formula; space group; functional; result
Rh2TaTi; P4/mmm; r2SCAN meta-GGA; resistivity times mean free path along worst axis 10.2 ×10⁻¹⁶ Ω m²
CrLaSeO6; P-31c; r2SCAN+U; electron effective mass 4.20 m_e